Calculations on a (001)-oriented film of lutetium sulfide LuS (~11 Å thick, outermost Lu replaced by Zr) with r2SCAN meta-GGA yield a DOS near E_F (about ±0.2 eV) of 0.507 states/eV per atom.
With DFT (PBEsol), we obtain for the (110) surface of Ta-Ga-Al compound Ta2GaAl (Pmmm, no. 47) (9.3-Å-thick slab) a DOS near E_F (about ±0.2 eV) of 0.588 states/eV per atom.
With DFT-LDA, we obtain for the (11-20) surface of PtTe2 (P-3m1) (6.1 Å film) a DOS near E_F (about ±0.2 eV) of 0.428 states/eV per atom.
Calculations on the (100) surface of TlInBi2 (Pmma) (4.8 Å film) with DFT (PBEsol) (remark: doubtful) yield a DOS near E_F (about ±0.2 eV) of 0.386 states/eV per atom.